aminated m-HfO2(001) surface with bridging NH2 and bridging OH coverages of 3.8 and 3.8 nm⁻², respectively, surface Hf atom (bonded to 5 O and N, and to N of the adsorbate; 1.1 Å below the adsorbate-free surface's top heavy atom) beside intact adsorbed Hf(NMe2)4, coverage 0.95 per nm²
functional: r2SCAN ΔSCF on r2SCAN+rVV10 geometries
remark: its lab check passed, but had no case like this; the surface is metastable, as it has a lower form; at best metastable, as a reacted form is lower; less sure, as electrons probably drifted into a level that the hole pulls down; less sure for a transition metal in a compound
Hf 4f7/2 core-level shift with respect to the substrate line: -0.09 eV
Hf 4f7/2 final-state shift vs. the substrate line: -0.05 eV

OH-terminated α-cristobalite SiO2(101) with 4.9 OH nm⁻² as single silanols, reaction O-AlCl2* + N2H4 → O-AlCl(NHNH2)* + HCl (co-reactant's ligand exchange; following O-H* + AlCl3 → O-AlCl2* + HCl; the grafted Al is bonded to one O and one OH of the surface), 1.63 nm² cell
functional: HSE06-D3(BJ)//r2SCAN+rVV10
calculated E_gap (thin slab, incl. surface states, before reaction): 7.32 eV
highest occupied level of the slab relative to the vacuum level before the reaction: -9.05 eV
vacuum-aligned lowest empty level of the slab before the surface reaction: -1.73 eV
calculated post-reaction bandgap of the thin slab with surface states included and any volatile product desorbed: 5.00 eV
E_HOMO − E_vac of the slab after the reaction step with any gaseous product removed: -6.33 eV
slab ε_LUMO referenced to the vacuum level (after the step, any evolved gas removed): -1.33 eV